DFT results

Formula  Symmetry  Case  Method  Remark  Result
Ca<sub>2</sub>Ag<sub>2</sub>Al  Immm  -  DFT-LDA  -  density of electronic states g(E) within roughly 0.2 eV on either side of the Fermi level 0.473 states/eV per atom
TaWRe<sub>2</sub>P<sub>4</sub>  Fmm2  -  r2SCAN meta-GGA  -  density of electronic states g(E) within roughly 0.2 eV on either side of the Fermi level 0.427 states/eV per atom
L12 PtNi3  Pm-3m  +1% biaxial strain in the (110) plane  HSE06 hybrid DFT  doubtful: the cells may be in different spin or electronic states, so their differences needn't come from the stated change  density of electronic states g(E) within roughly 0.2 eV on either side of the Fermi level 0.338 states/eV per atom; spin polarisation near the Fermi level -59.46 %; max. atomic spin moment m<sub>s</sub> 1.208 μ_B; energy relative to the unstrained structure -64.38 meV/atom; avg. in-plane stress (+ = tension) 5.407 GPa
AgIn<sub>2</sub>  R-3m  -  DFT (PBEsol)  -  density of electronic states g(E) within roughly 0.2 eV on either side of the Fermi level 0.392 states/eV per atom; average Fermi velocity 11.37 10⁵ m/s